formula	space group	case	method	remark	result
Y₃Al₅O₁₂ garnet	-	Zn-on-Y substitution, at the chemical-potential limit giving the lowest formation energy, Δμ(Zn) = -2.19 eV, Δμ(Y) = -8.05 eV (elemental references)	r2SCAN with HSE06 band edges	not checked against measurements	E_form at the VBM (q = -1) 4.40 eV; E_form at the VBM (q = -2) 11.19 eV; formation energy ΔE_f with the Fermi level at the center of the bandgap 1.28 eV
bare Cu(111)	-	Ge atom (in C3H9GeO3; bonded to 3 O, and to Cu of the surface) of reacted Ge(OMe)4 (split into C3H9GeO3 (on Cu) and CH3O (on Cu)), coverage 1.14 per nm²	PBEsol ΔSCF on r2SCAN+rVV10 geometries	its lab check passed, but had no case like this; a 3p hole stands in for the 3d one; other products may be lower	Fermi-referenced Ge 3d5/2 XPS binding energy calibrated to a single measured peak 30.17 eV
cyclo[C(C)CHCHCHCH] adsorbed on Rh(211)	-	-	rev-vdW-DF2	-	total net Bader charge summed over the adsorbate atoms -0.44 e; ΔΦ (after minus before adsorption) at one adsorbate per 1.07 nm² -0.62 eV; highest harmonic vibrational frequency of the adsorbate 3131 cm-1
the aqueous oxidation of the Si-Si bond of Si(OH)F2-SiH3 (a cluster model of silicon) by H2O2	-	3 further explicit waters, etchant at 1 mol/L, multistep oxidation	PBE0-D3(BJ)/SMD//B3LYP-D4	this method missed its lab check; the change with temperature is unreliable	decadic logarithm of the Eyring–Polanyi rate per bond in s⁻¹ at 80 °C with etchant at 1 mol dm⁻³ 2.0
gaseous Sc(SiH3)Cl2	-	name: dichloro(silyl)scandium	B2GP-PLYP-D3(BJ)//ωB97X-D3(BJ)	not checked against measurements	vertical ionisation energy (VIE) 9.17 eV; adiabatic IE with rearrangement upon ionization 8.03 eV; EA_vert 1.54 eV; EA_ad 1.83 eV; anion vertical detachment energy 2.09 eV
InGaZnO₄ (amorphous, bare surface)	-	Zn atom (in CH3Zn; bonded to C, and to 2 O of the surface) of reacted ZnMe2 (split into CH3Zn (on O) and CH3 (on In)), θ = 0.86 nm⁻²	r2SCAN on r2SCAN+rVV10 geometries	one small patch, and a learned potential made the glass; other products may be lower	Zn Bader charge (ground state) 1.01 e; Bader charge of Zn with the core hole (hole charge included) 1.59 e; ΔN_Bader of the adsorbate (core-hole state minus ground state, overestimates charge transfer) 0.21
an adatom of H on free-standing monolayer MoS2 (2H) under 4% biaxial tension	-	-	rev-vdW-DF2	depends on the cell's size; not checked against measurements	uncharged-defect formation energy (μ from H₂ gas) 1.27 eV
β-Si3N4	P63/m	B on Si's site next to Hf on Si's site, charge -1, C1 but nearly Cs symmetry	PBEsol at r2SCAN's lattice	-	minimum B-N bond distance at the defect site 1.522 angstrom
gaseous TiF(NH2)	-	name: amidofluorotitanium	ωB97M-V//ωB97X-D3(BJ)	the singlet is spin-contaminated, so the true gap is probably about twice this	singlet–triplet electronic energy gap (E_S − E_T) 0.32 eV
elementary step CH₃NH* → CH₃* + NH* on Al-terminated γ-phase TiAl(110)	-	-	RPBE//rev-vdW-DF2	-	activation energy (E_a) relative to the adsorbed reactant state 1.82 eV
a-HfO₂ with a surface OH coverage of 6.7 per nm²	-	inhibitor layer of isopropanol (bound by iPrOH + OH* → C3H7O* + H2O), A = 1.19 nm² per cell	r2SCAN+rVV10	this method missed its lab check on layers' densities and losses; one patch of a glass that a learned potential made; the full layer is unfavourable at 200 °C and 100 Pa	ΔE per molecule added, θ = 4.2 → 5 nm⁻² 0.38 eV; ΔE per molecule added, θ = 5 → 5.9 nm⁻² 1.37 eV
t-phase (P42/nmc) Hf₀.₅Zr₀.₅O₂ with V dopants on 12.5% and compensating vacancies on 3.12% of the cation sublattice	-	fully relaxed, single Zr₁₄Hf₁₃V₄O₆₄ SQS	DFT-HSE06	not checked against measurements; the tetragonal cell is distorted, and is tetragonal only on average	one third of the trace of the optical dielectric tensor 4.64
gas-phase reaction Te(OiPr)2 → Te(OH)(OiPr) + propene	-	-	transition-state theory on PBE0-D3(BJ)	not checked against measurements	log10 of the first-order rate coefficient at the high-pressure limit, in s⁻¹, at 200 °C -11.0; log10 of the first-order rate coefficient at the high-pressure limit, in s⁻¹, at 300 °C -6.6; log10 of the first-order rate coefficient at the high-pressure limit, in s⁻¹, at 400 °C -3.5
Ge-doped tetragonal ZrO₂ (P42/nmc) with 6.25% of the cation sites substituted	-	polar-phase (001) in-plane lattice, ε_∥ = -1%, this phase in its lowest-energy epitaxial orientation, single quasirandom Zr₃₀Ge₂O₆₄ supercell	DFT (LDA)	not checked against measurements	theoretical energy band gap (counting any defect levels) 4.2 eV
a-SiBCN containing 8 at.% H (Si₂₈B₂₄N₅₄C₈H₁₀ cell)	-	reaction Si-C + HBr → Si-Br + H-C of one molecule with one Si-C bond, 2-bond average, typical sites	PBE0-D3(BJ) on r2SCAN+rVV10 geometries	the same calculation in r2SCAN+rVV10 missed its lab check on reaction energies; the glass is a bond-switching model; this glass's gap and easiest reactions may be those of defects; many such bonds gave no path	reaction energy ΔE referenced to the isolated molecule and the bare glass, negative if favorable -1.11 eV
adsorbate-free Mo(110)	-	surface Mo atom (bonded to 10 Mo, and to F of the adsorbate; level with the adsorbate-free surface's top heavy atom; one of 3 alike) beside reacted CF2 (split into CF (on Mo) and F (on Mo)), θ = 0.89 nm⁻²	r2SCAN on r2SCAN+rVV10 geometries	other products may be lower	Mo Bader charge (ground state) 0.12 e; Bader charge of Mo with the core hole (hole charge included) -0.29 e; spread of initial-state Mo 3d5/2 binding-energy shifts over like sites (maximum minus minimum) 0.12 eV
the gas-phase reaction Zr(NMe2)3(OtBu) → Zr(NMe2)2(OtBu) + NMe2	-	-	PBE0-D3(BJ)	-	initial-state Zr-N bond length for the ligand that is lost 2.047 angstrom; cumulative Wiberg-Mayer bond order of the leaving ligand to the remaining fragment 0.95; relaxed force constant of the dissociating bond 281 N/m; Q_Bader(L), L = leaving ligand, reactant geometry -0.59 e; unrelaxed electronic dissociation energy 389 kJ mol⁻¹
process BBr(g) + e⁻ → B⁺(g) + Br(g) + 2e⁻	-	-	B2GP-PLYP-D3(BJ)//ωB97X-D3(BJ)	not checked against measurements	reaction threshold energy from thermochemistry at 0 K 12.73 eV
Sc-substituted rutile TiO₂ (8-f.u. supercell, 2 Sc_Ti, 1 oxygen vacancy)	-	min-energy config. found, (001) film, -2% biaxial strain, SG Imm2	DFT-PBEsol	not checked against measurements	theoretical energy band gap 2.3 eV
reaction Ir(acac)* + O* → Ir(CH3C(O)CC(CH3)O)* + OH* on Ir(211)	-	acac: acetylacetonate	r2SCAN+rVV10//rev-vdW-DF2	this method puts whole depositions too far uphill	ΔE of reaction with adsorbates at infinite separation -0.11 eV
system of two uncharged Sr atoms in free space	-	lowest state found, E(AB) − E(A) − E(B)	scalar-relativistic LDA	not checked against measurements	pair potential V(r) at r = 0.3 Å 9100.3 eV; pair potential V(r) at r = 0.35 Å 6078.6 eV; pair potential V(r) at r = 0.4 Å 4236.7 eV; pair potential V(r) at r = 0.45 Å 3090.0 eV; pair potential V(r) at r = 0.5 Å 2255.3 eV; pair potential V(r) at r = 0.6 Å 1215.5 eV
rutile tin(IV) oxide	P4₂/mnm, no. 136	F-on-O substitution, +1 charge state, 1 × 10²⁰ defects per cm³, excluding scattering by free carriers, isotropic average	HSE06 (partly with r2SCAN force constants) + T-matrix and Boltzmann transport	the same calculation in r2SCAN missed its lab check on dopants that give free carriers; the defect's scattering is probably a little low	reduction in lattice thermal conductivity at room temperature 8.9 %; increase in inverse thermal conductivity at room temperature 2.1 m K/kW
gaseous Al(N(CH3)2)Cl2	-	10 Pa mixed with 100 Pa of N₂	unimolecular rate theory on r2SCAN-D4//PBE0-D3(BJ)	the same calculation in ωB97M-V missed its lab check on main-group rates	log10 k_uni (k_uni in s⁻¹, summed over all one-step decomposition channels) at 100 °C -7.8; log10 k_uni (k_uni in s⁻¹, summed over all one-step decomposition channels) at 200 °C -3.3; log10 k_uni (k_uni in s⁻¹, summed over all one-step decomposition channels) at 300 °C -0.3; log10 k_uni (k_uni in s⁻¹, summed over all one-step decomposition channels) at 400 °C 1.7; thermal decomposition temperature, defined by k = 0.01 s⁻¹ for total one-step unimolecular decomposition 240 °C
hydroxylated ZnO (wurtzite) (0001), 5.6 bridging OH/nm^2	-	reaction O-H* + WF6 → O-WF5* + HF (first ligand exchange), A = 1.08 nm² per surface cell	rev-vdW-DF2//r2SCAN+rVV10	not checked against measurements; the polar slab has an unscreened field	reaction energy from separated reactants to separated products -1.29 eV; reaction energy from separated reactants to separated products, best site found -1.47 eV; energy of the adsorbed products relative to the separated reactants, before desorption -1.98 eV; E_des of the gaseous product 0.69 eV
wurtzite Al₀.₆₇Sc₀.₃₃N alloyed with La at 16.7% of the cation sites	-	(0001) film, +2% epitaxial strain, one Al₂₄Sc₁₆La₈N₄₈ SQS supercell, single-domain state	r2SCAN+rVV10	not checked against measurements	C11 201 GPa; C12 117 GPa; C13 111 GPa; C33 178 GPa; C44 81 GPa
hydrogen-passivated Si₀.₅Ge₀.₅(100)-(2×1) surface with a single H on every dimer atom	-	reaction Si-H* + aniline → Si-NHPh* + H2, 1.22 nm² surface unit cell, gas-phase pressure of 10 Pa	transition-state theory on rev-vdW-DF2//r2SCAN+rVV10	this method missed its lab check on sticking probabilities; one random arrangement of the alloy	E_a(from adsorbed state, 250 °C) in the Arrhenius rate law 1.43 eV; log10(k/s⁻¹) from the adsorbed state at 250 °C -2.2; log10 of the reverse rate constant in s⁻¹ at 250 °C -5.7; log10 of the reaction probability per surface collision at 250 °C -15.7
gaseous RuF2⁺	-	quartet, cation of: ruthenium difluoride	B2GP-PLYP-D3(BJ)//ωB97X-D3(BJ)	the doublet is spin-contaminated, so the true gap may differ much	electronic energy difference E(doublet) − E(quartet) 0.51 eV
wurtzite AlN	P63mc	N on Al's site, net spin 1 μB at charge -1 and 2 μB at charge -2	HSE06 + one-dimensional multiphonon theory	the carrier changes its orbital on the way; one vibration describes it poorly; such values missed their lab check badly, and real capture can be far faster	direct multiphonon electron capture cross-section at room temperature, charge state -1 4.2e-21 cm²; direct multiphonon electron capture cross-section at 150 K, charge state -1 3.6e-24 cm²; direct multiphonon electron capture cross-section at 450 K, charge state -1 1.6e-19 cm²; nonradiative electron capture coefficient at room temperature, direct multiphonon emission, for a center initially in charge state -1 9e-14 cm³/s; E_σ for electron capture near 300 K, initial charge state q = -1 0.26 eV
α-quartz SiO2(0001) with 9.7 geminal silanols per nm²	-	recoil ejection of O from the surface, O knocked outward at 0° to the surface normal, starting 1.51 Å below the highest atom, 2 O-Si bonds to the substrate, 1.44 nm² supercell at 0 K	r2SCAN molecular dynamics	not checked against measurements; from the kinematics of one elastic head-on hit from behind, so not a sputtering threshold	He ion energy at which the maximum energy transfer equals the threshold recoil energy 19.7 eV; Ne ion energy at which the maximum energy transfer equals the threshold recoil energy 12.8 eV; Ar ion energy at which the maximum energy transfer equals the threshold recoil energy 15.4 eV; Kr ion energy at which the maximum energy transfer equals the threshold recoil energy 23.4 eV; Xe ion energy at which the maximum energy transfer equals the threshold recoil energy 32.5 eV; minimum electron kinetic energy needed to reach the recoil threshold 84.8 keV
gaseous SiF3	-	name: silicon trifluoride	ωB97M-V without VV10//ωB97X-D3(BJ)	not checked against measurements	mean static electronic polarizability volume α′ 3.96 Å3
H-capped silicon (100)-(2×1) surface, one H on each atom of the dimers	-	dicarbonyl(methylcyclopentadienyl)(nitrosyl)molybdenum adsorbed, A = 1.18 nm² per cell	r2SCAN+rVV10	-	minimum Mo(molecule)–H(surface) distance 3.08 angstrom
clean GaN(10-10)	-	reaction AlCl3(g) → AlCl2* + Cl* (dissociative adsorption; AlCl2 goes to the Ga atom and Cl to the N atom) at two bonded surface atoms (bare Ga and bare N), 1.32 nm² cell	RPBE//r2SCAN+rVV10	not checked against measurements	adsorption energy before reaction (negative if bound) -2.01 eV; reaction energy relative to the separated reactants 1.67 eV; reaction energy at the most stable site found, from separated reactants to product -2.11 eV